amorphous Ga-Zn mixed oxide with a molar Ga-to-Zn ratio of 5:1, Ga atom (bonded to 4 O; 2.29 Å from the defect) at interstitial H (charge -1; as H on metal; nearest metals Ga at 1.6 Å, Ga at 2.3 Å, Ga at 2.6 Å, Ga at 3.0 Å and Ga at 3.2 Å); r²SCAN (remark: such values missed their lab check; a learned potential made the glass; usually not the lowest form at this charge); quadrupole coupling C_Q of ⁷¹Ga -12.9 MHz; field-gradient asymmetry η 0.56